Simulation summary

## LaGaO2S (P4mm)
r2SCAN+D3(BJ) results
remark: doubtful
directionally averaged hole effective mass (harmonic mean): 0.759 m0

## YSbO3 (#160), P = 1.5 GPa
HSE06+BSE results
binding energy of the first direct exciton: 0.535 eV
energy of the first bright exciton: 4.445 eV
refractive index at 589 nm including excitonic effects: 2.120

## Cs4OBrI (#107)
SCAN+rVV10 results
effective mass of electrons: 0.39 m0

## PdCu2 (#12), uniaxial strain ∥ [100]: +1.2%
r2SCAN+D3(BJ)-ATM results
calculated E_gap: 0.00 eV

## Cu3AgIn (#8)
r2SCAN meta-GGA results
electronic DOS in a window of about ±0.4 eV centered on the Fermi energy: 0.271 states/eV per atom
highest zone-center phonon frequency of the computed cell: 197.0 cm^-1
alloy formation enthalpy from the I4/m parent compounds Ag4In and Cu4In: 52.25 meV per atom

## TiCuAl3 (#107)
HSE06 hybrid DFT results
bulk elastic modulus: 110 GPa

## YInGa2N4 (#82), -1.2% (001) biaxial strain
GGA-PBEsol results
strain energy per atom: 1.544 meV per atom
mean in-plane normal stress in the tension-positive convention: -1.529 GPa

## Ag2Se (#164)
vdW-DF-cx results
remark: doubtful: it relaxed to a cell whose proportions differ from the given one's by over 8%
min. optical phonon freq. at Γ (imag. as negative): 59.44 cm^-1